Formula; System; Theory; Remark; Result
clean (110)-oriented RuAl surface; "surface Ru atom (bonded to H, 6 Al and 4 Ru, and to As of the adsorbate; 0.1 Å above the adsorbate-free surface's top heavy atom; one of 2 alike) beside reacted AsH3 (split into AsH (on Al and Ru) and 2 × H (on Ru)), coverage 1.00 per nm²"; RPBE ΔSCF on r²SCAN+rVV10 geometries; "its lab check passed, but had no case like this; its calibration, in a metal, may not carry over; other products may be lower"; binding energy of the Ru 3d5/2 photoemission line (zero at the Fermi level, calibrated using one measured line) 279.03 eV
gaseous Re(OH)2; name: dihydroxorhenium; CCSD(T)//ωB97X-D3(BJ); not checked against measurements; vertical detachment energy of the anion 1.65 eV
gaseous RhCl(CO)2; name: dicarbonylchlororhodium; ωB97M-V//ωB97X-D3(BJ); -; "weight of Rh-centered 4d orbitals in the relaxed anion's excess-electron orbital 45 %; weight of C-centered 2p orbitals in the relaxed anion's excess-electron orbital 17 %; weight of C-centered 2s orbitals in the relaxed anion's excess-electron orbital 16 %; weight of Cl-centered 3p orbitals in the relaxed anion's excess-electron orbital 8 %; weight of O-centered 2p orbitals in the relaxed anion's excess-electron orbital 7 %; share of the attached electron's orbital in the relaxed anion not accounted for by the isolated atoms' occupied shells 7 %"
gas-phase dissociative ionization e⁻ + Zr(tBu)Cl3 → ZrCl3 + tBu⁺ + 2 e⁻; -; ωB97M-V//ωB97X-D3(BJ); not checked against measurements; thermochemical reaction threshold ΔE(0 K) 9.22 eV